Simulation summary

Q: What does HSE06 give for LaNi3ZnAl (P2/m, no. 10)?
A: The formation enthalpy is -0.42 eV per atom.

Task: estimate the HSE06 result for trigonal iron thiogallate (remark: doubtful: it includes the strain energy of another functional's geometry).
Answer: formation enthalpy -0.66 eV per atom

Q: What does SevenNet-0 (machine-learned potential) give for SrPdP (P-6m2, no. 187)?
A: The formation enthalpy is -1.01 eV per atom.

Task: estimate the PBEsol result for GeSnSeTe (R-3m, no. 166).
Answer: formation enthalpy -0.25 eV per atom

Q: What does r2SCAN give for HfTiGe (Ima2, no. 46)?
A: The formation enthalpy is -0.64 eV per atom.

Q: What does PBEsol give for Hf2Zr2CN3 (P4mm, no. 99)?
A: The formation enthalpy is -1.69 eV per atom.

Task: estimate the PBEsol result for Ge2S2SeTe (P3m1, no. 156) (remark: doubtful: it includes the strain energy of another functional's geometry).
Answer: formation enthalpy -0.10 eV per atom

Task: estimate the r²SCAN+rVV10 result for Zr3FeZn2 (P4/mmm, no. 123).
Answer: formation enthalpy -0.24 eV per atom

Q: What does WC give for Zr2VRe (R-3m, no. 166) (remark: doubtful: it includes the strain energy of another functional's geometry)?
A: The formation enthalpy is -0.09 eV per atom.

Q: What does PBEsol give for HgZn2Te3 (C2221)?
A: The formation enthalpy is -0.31 eV per atom.

Task: estimate the PBEsol result for TaRu3Ga2 (P4/mmm, no. 123).
Answer: formation enthalpy -0.44 eV per atom

Q: What does PBEsol give for VNiGa (I4mm, no. 107)?
A: The formation enthalpy is -0.30 eV per atom.

Task: estimate the PBEsol+D3(BJ) result for RbLi2Sb (R-3m, no. 166).
Answer: formation enthalpy -0.57 eV per atom

Task: estimate the r2SCAN result for AuInSn (Ima2, no. 46).
Answer: formation enthalpy -0.07 eV per atom

Q: What does PBEsol give for FeGa2Al6 (P-62m)?
A: The formation enthalpy is -0.14 eV per atom.

Task: estimate the r2SCAN result for KBr2Cl (R-3m, no. 166).
Answer: formation enthalpy -1.06 eV per atom

Task: estimate the PBEsol result for EuLaPt2Zn2 (P-3m1, no. 164).
Answer: formation enthalpy -0.80 eV per atom

Task: estimate the HSE06 result for HfTi2B6 (P6/mmm, no. 191).
Answer: formation enthalpy -1.11 eV per atom

Task: estimate the r²SCAN+rVV10 result for CoNiZn2 (P4/mmm, no. 123).
Answer: formation enthalpy -0.13 eV per atom

Task: estimate the PBEsol result for Y3HfO (Pm-3m, no. 221).
Answer: formation enthalpy -1.10 eV per atom

Q: What does MS1 give for Ba3NF3 (P21/m) (remark: doubtful: it includes the strain energy of another functional's geometry)?
A: The formation enthalpy is -2.69 eV per atom.

Task: estimate the optB86b-vdW result for Zr6Ti4CuAg (I4/mmm, no. 139) (remark: doubtful: it includes the strain energy of another functional's geometry).
Answer: formation enthalpy -0.01 eV per atom

Q: What does PBEsol+D3(BJ) give for Cd4Se3Te (P3m1, no. 156) (remark: doubtful: it includes the strain energy of another functional's geometry)?
A: The formation enthalpy is -0.40 eV per atom.

Q: What does LDA give for HfIrRhNi (Pmmm, no. 47)?
A: The formation enthalpy is -0.71 eV per atom.